Formula	System	Method	Remark	Result
the reaction Ru(chd)(CO)3* → Ru(cyclo[CH2CHCHCHCHCH])(CO)3* + H* on Ru(10-15)	chd: 1,3-cyclohexadiene	r2SCAN+rVV10//rev-vdW-DF2	this method puts whole depositions too far uphill	surface reaction energy ΔE, each adsorbate in its own cell -1.27 eV
bare Mo(110) slab	reaction [C4H10N]* + MoO2Cl2 → Cl* + [C4H10N]MoO2Cl* at a full inhibitor layer of butylamine (bound by BuNH2 → C4H10N* + ½ H2; 5.9 per nm²), less one molecule per cell,, 1.54 nm² surface unit cell	optB88-vdW//r2SCAN+rVV10	not checked against measurements; other bonds change too	reaction energy to the adsorbed products, relative to the separated reactants -3.95 eV; reaction energy between isolated reactants and isolated products 0.02 eV
W(110) surface reaction AlH₃(N(CH₃)₃) → AlH₃ + N(CH₃)₃ (all species adsorbed)	-	rev-vdW-DF2	this method puts whole depositions too far uphill	surface reaction energy ΔE, each adsorbate in its own cell 0.52 eV
methyl-functionalized amorphous SiO₂ (model of SiOCH) with 2.8 Si-CH₃/nm² and 1.4 OH/nm²	reaction C-H* + RuO4 → C-(RuO4·H)* at a full inhibitor layer of butyltrihydroxysilane (bound by Si(nBu)(OH)3 → SiC4H11O3* + H*; 2.8 per nm²), 1.45 nm² surface unit cell	optB88-vdW//r2SCAN+rVV10	not checked against measurements; one patch of a glass that a learned potential made; the slab may have a lower form	reaction energy to the adsorbed products, relative to the separated reactants -0.74 eV